adsorbate-free W (110) facet, surface W atom (bonded to 10 W, and to In of the adsorbate; level with the adsorbate-free surface's top heavy atom; one of 4 alike) beside reacted InMe3 (split into CH3In (on W) and 2 × CH3 (on W)), θ = 0.88 nm⁻² by RPBE ΔSCF on r2SCAN+rVV10 geometries (remark: its lab check passed, but had no case like this; other products may be lower) -> Fermi-referenced W 4f7/2 XPS binding energy calibrated to a single measured peak 31.02 eV, XPS chemical shift of W 4f7/2 from the substrate component -0.37 eV